Computed values

Compound & System & Functional & Remark & ν̃_harm [cm-1] \\
\hline
alpha-cristobalite SiO$_{2}$ (101) surface carrying 4.9 × 10¹⁴ single silanols/cm² & band of the bend of OH bonded to Ta (mixed with the antisymmetric Ta-O stretch of OH bonded to Ta; the 3rd highest in wavenumber of 3 such; one mode per cell) at the reacting site before the step Ta-O-H* + HfCl4 → Ta-O-HfCl3* + HCl (earlier: TaCl5 binds at O-H and loses Cl as HCl, then H2O replaces the grafted group's Cl with OH, releasing HCl (four times)), 1.6 nm² cell & rev-vdW-DF2 & such values missed their lab check in r2SCAN+rVV10 & 530 \\